Simulation summary

Task: estimate the PBEsol+D3(BJ) result for In₂Te (indium telluride) (space group Fmm2) (+1.8% shear strain between [100] and [010]).
Answer: N(E) within ~0.2 eV of EF 0.321 states/eV per atom and avg. Fermi velocity vF 6.814 10⁵ m/s

Task: estimate the r²SCAN result for CsUTiTe₅ (cesium uranium titanium telluride) (space group Pmma).
Answer: N(E) within ~0.4 eV of EF 0.531 states/eV per atom, electron spin polarization in an energy window around EF 43.92 % and largest atomic spin magnetic moment 2.270 μB

Q: What does r²SCAN give for CrV₂WN₄ (chromium vanadium tungsten nitride) (space group P6̄m2) (-1.5% uniaxial strain along [0001])?
A: The unit-cell parameter a is 2.784 Å, the cell length c is 10.51 Å, the density is 9.265 g/cm3, the mean nearest-neighbor separation is 2.065 Å, the shortest V–neighbor distance in the first coordination shell is 2.040 Å and the maximum first-shell bond length around vanadium is 2.095 Å.

Task: estimate the PBEsol+DMFT result for the Sr-Pd-Ni compound SrPdNi₄ (space group P6̄m2).
Answer: maximum long-time d-shell magnetic moment in the paramagnetic phase 0.482 μB, largest instantaneous d-shell magnetic moment 1.017 μB and effective mass enhancement 2.930